Calculated properties

DFT-PBEsol run on CoRu (R-3m) (remark: not the ground state; doubtful) finished: magnetization M = 0.4 μB per atom
DFT-PBEsol run on Sn2Mn3V2Ta (Amm2) finished: average volume per atom = 15 Å3/atom